{"compound": "zircon-type scandium vanadate", "space_group": "I4_1/amd", "method": "DFT (r2SCAN)", "hole mass (in the ab plane) [m_e]": 3.0, "hole mass (along c) [m_e]": 6.0}
{"compound": "tetragonal BiMgSrF", "space_group": "P4/nmm", "method": "r²SCAN+rVV10", "hole mass (in the ab plane) [m_e]": 0.32, "hole mass (along c) [m_e]": 31}
{"compound": "trigonal Cs2SiH6", "space_group": "P-3m1", "method": "DFT (r2SCAN)", "hole mass (in the ab plane) [m_e]": 1.9, "hole mass (along c) [m_e]": 1.6}
{"compound": "orthorhombic C5H5Br2N", "space_group": "Pca2_1", "method": "r²SCAN+rVV10", "hole mass (along b) [m_e]": 1.6, "hole mass (along a) [m_e]": 32}
{"compound": "tetragonal cesium azide", "method": "DFT (r2SCAN)", "hole mass (in the ab plane) [m_e]": 3.6, "hole mass (along c) [m_e]": 10}
{"compound": "MgH2F6", "space_group": "C2/c", "method": "DFT (r2SCAN)", "hole mass (at 8° from a) [m_e]": 20}
{"compound": "rhombohedral CrIn3F6", "space_group": "R-3", "method": "r²SCAN+U", "hole mass (in the ab plane) [m_e]": 0.66, "hole mass (along c) [m_e]": 1.3}
{"compound": "Ba2Br3Cl", "space_group": "P-4m2", "method": "r²SCAN+rVV10", "hole mass (in the ab plane) [m_e]": 0.89, "hole mass (along c) [m_e]": 10}